Calculated properties

wurtzite GaN with 8.33% Zn and 8.33% Hf on the cation sublattice, (0001) film, +2% biaxial strain, one Ga₄₀Zn₄Hf₄N₄₈ SQS
functional: r²SCAN+rVV10
average Born dynamical charge of Ga transverse to the c axis: 2.70 e
mean Born dynamical charge of Ga along [0001] or [001] (c axis): 2.81 e
average Born dynamical charge of Zn transverse to the c axis: 1.98 e
mean Born dynamical charge of Zn along [0001] or [001] (c axis): 2.11 e
average Born dynamical charge of Hf transverse to the c axis: 3.46 e
mean Born dynamical charge of Hf along [0001] or [001] (c axis): 4.32 e